{"formula": "HfSn2GeO8", "sg": "Cmm2", "xc": "DFT-PBEsol", "remark": "doubtful: it includes the strain energy of another functional's geometry", "E_form [eV atom⁻¹]": -2.22}
{"formula": "Hf2ZrGeO8", "sg": "Amm2", "xc": "DFT (LDA)", "remark": "doubtful: it includes the strain energy of another functional's geometry", "E_form [eV atom⁻¹]": -3.26}
{"formula": "ordered CdS0.5Te0.5", "sg": "P3m1", "case": "P3m1 order with 12% unlike pairs", "xc": "DFT-PBEsol", "E_form [eV atom⁻¹]": -0.45}
{"formula": "In4N3P", "sg": "P-43m", "xc": "DFT-PBEsol", "E_form [eV atom⁻¹]": 0.08}
{"formula": "Hf5TiN6", "sg": "C2/m", "xc": "DFT (LDA)", "remark": "doubtful: it includes the strain energy of another functional's geometry", "E_form [eV atom⁻¹]": -2.40}
{"formula": "Au3Cu4", "sg": "Imm2", "xc": "PET-OMAD-S (machine-learned potential)", "E_form [eV atom⁻¹]": -0.02}
{"formula": "In3P2As", "sg": "Imm2", "xc": "DFT-PBE", "E_form [eV atom⁻¹]": -0.26}
{"formula": "Ta2TiC2", "sg": "R-3m", "xc": "PW91", "remark": "doubtful: it includes the strain energy of another functional's geometry", "E_form [eV atom⁻¹]": -0.79}